Simulation summary

Si5H6Cl8 (space group Cm, monoclinic) was studied in r2SCAN+D4, where its E_f equals -0.65 eV per atom.
Within DFT (r2SCAN), SrSO3 (space group R3m, rhombohedral) is found to have a V/N of 15.0 Å^3/atom.
Within DFT (PBE), Hf3Co7B2 (space group R-3m) is found to have a mass per unit volume of 11.29 g cm⁻³, an energy above the convex hull of competing phases of -13 meV/atom, an atomization energy per atom of 6.06 eV per atom and a density of states at the Fermi level of 0.71 per eV per atom.
NbOCl2 (space group C2, monoclinic) was studied in vdW-DF2, where its mass per unit volume equals 3.43 g cm⁻³.